Calculated properties

(001) tetragonal Ge2 Rh2 Sm1 surface (P4/nmm) by r²SCAN -> surface energy 1.52 J/m²
(0001) hexagonal C3 S1 Zr4 surface (P63/mmc) by r²SCAN -> work function 5.01 eV
rhombohedral Co3 O1 Pt1 (R-3m) by r²SCAN -> shear modulus 52 GPa, Young's modulus 142 GPa
Zr4Zn2O (C2/m) by r²SCAN -> net moment 0.00 μB per atom
Tl3TaSe4 (I-43m) by r²SCAN -> net moment 0.00 μB per atom
triclinic Al2 Cu1 Ge4 Li1 N8 (P1) by HSE06 -> theoretical least direct gap 2.77 eV, theoretical band gap with spin-orbit coupling 2.72 eV
monoclinic Be1 I4 Sr1 (P21/c) by HSE06 -> theoretical band gap 4.48 eV
(0001) rhombohedral Co8 Ge8 Li3 Ti3 V5 surface (R3m), spin-unpolarized by r²SCAN (remark: may be polar) -> surface energy 1.78 J/m²